DFT results

- akimotoite (MgO3Si) (space group R-3), pressure: 3 GPa: GLLB-SC hole effective mass (harmonic mean over directions) 2.738 m_0
- alpha-Sn (space group Fd-3m), +2.25% biaxial strain in the (110) plane: GFN1-xTB (tight binding) ΔE vs. the undeformed cell 10.59 meV atom⁻¹, average in-plane stress (tensile positive) 2.047 GPa
- trigonal Al2Ge2Sr (space group P-3m1): PBE ΔEf -0.44 eV atom⁻¹
- TaMo2 (space group I4/mmm): LDA density of electronic states g(E) within roughly 0.2 eV on either side of the Fermi level 0.432 states/eV per atom, avg. Fermi velocity vF 7.860 10⁵ m/s
- cubic CoGe (space group Pm-3m): r2SCAN magnetic moment 0.46 Bohr magnetons per atom
- Ru2RhAl3 (space group P-3m1): PBEsol transverse acoustic velocity vT in polycrystalline form 3.876 km/s, θD from elastic constants 543.9 K
- magnesite (CMgO3), pressure: 9 GPa: PBEsol unit cell dimension a 4.576 Å, c 14.32 Å, density 3.234 g/cm^3, average distance from each atom to its closest neighbor 1.438 Å, minimum first-shell coordination distance d_min of C 1.286 Å, maximum distance from C to its first-shell neighbors 1.286 Å [observed: CMgO3 (R-3c) at ambient pressure: density = 3.037 g/cm³ (298 K); CMgO3 (magnesite, R-3c) at ambient pressure: a = 4.632, c = 15.01 Å]
- InAlPAs (space group Pmm2), -1.5% biaxial strain in the (001) plane: WC average electron effective mass 0.30 m_0